Crystal	Space group	Case	Functional	N(E) within ~0.2 eV of E_F [states/eV per atom]
TiAl₈	I4/mmm	-	MVS	0.487
Ag3Cu	P4/nmm	(100) surface, 7.1 Å film	HSE06 hybrid DFT	0.230
HfRuSb	F-43m	(110) surface, 17.7 Å film	r2SCAN meta-GGA	0.986
MgPd₃P	-	(010)-cut slab, film thickness ~8 Å, plane indexed on the ordered lattice, Hg replacing the outermost Mg atoms	HSE06 hybrid DFT	0.401